{"formula": "YI2F", "sg": "Immm", "xc": "HSE06 hybrid DFT", "computed bandgap energy [eV]": 3.33}
{"formula": "Pd5Cu2Zn2", "sg": "Cm", "xc": "r2SCAN meta-GGA", "bare conduction-electron plasma energy Ep [eV]": 5.03, "minimum unscreened plasma energy over polarizations [eV]": 4.40, "localized surface plasmon resonance quality factor −ε1/ε2 at 633 nm": 0.53, "solar absorptance of an opaque sample [%]": 33, "light transmittance τv of a 10 nm layer [%]": 27, "spectral width of the hyperbolic regime [eV]": 0.00}
{"formula": "C4H12F6N10Si", "sg": "P-1", "xc": "r2SCAN+rVV10 shifted to the HSE06 gap", "photon energy at which the direct absorption coefficient reaches 1 μm⁻¹ [eV]": 5.77, "computed absorption onset energy minus bandgap [eV]": 0.30, "photon energy at which the direct absorption coefficient reaches 10 μm⁻¹ [eV]": 5.83, "α_dir(589 nm) [per μm]": 0.00, "ideal PCE at 0.5 μm absorber thickness (direct transitions only) [%]": 0.0}
{"formula": "RbBrF6", "sg": "R-3m", "xc": "r2SCAN meta-GGA", "Pugh's ratio B/G": 2.31, "speed of sound (longitudinal) [km/s]": 2.86, "shear wave velocity [km/s]": 1.50, "vm [km/s]": 1.68, "Debye temp. [K]": 196, "minimal lattice thermal conductivity (k_min) [W/m-K]": 0.50}
{"formula": "BaIr2GeAs", "sg": "I4mm", "xc": "r2SCAN meta-GGA", "spectral width of the hyperbolic regime [eV]": 0.00, "avg. Im ε_inter for λ from 800 to 2500 nm": 9.7}
{"formula": "Tl2MnCrS4", "sg": "Fddd", "xc": "r2SCAN+rVV10", "average electron effective mass [mₑ]": 1.50}
{"formula": "Au8Sn2Si", "sg": "C2/m", "xc": "r2SCAN meta-GGA", "unscreened plasma frequency [eV]": 5.95, "square root of the mean-square Fermi velocity [×10⁵ m/s]": 9.05, "ρ·λ [×10⁻¹⁶ Ω m²]": 13.2, "minimum plasma frequency [eV]": 5.24, "max. plasma freq. [eV]": 6.53, "resistivity scaling figure of merit ρλ for the best axis [×10⁻¹⁶ Ω m²]": 11.7}
{"formula": "Sr2Pt2Ag", "sg": "Immm", "xc": "r2SCAN meta-GGA", "imaginary dielectric function ε2 (interband only) at 0.5 eV": 16, "imaginary dielectric function ε2 (interband only) at 0.75 eV": 16, "imaginary dielectric function ε2 (interband only) at 1 eV": 23, "imaginary dielectric function ε2 (interband only) at 1.25 eV": 12, "imaginary dielectric function ε2 (interband only) at 1.5 eV": 11, "imaginary dielectric function ε2 (interband only) at 2 eV": 13}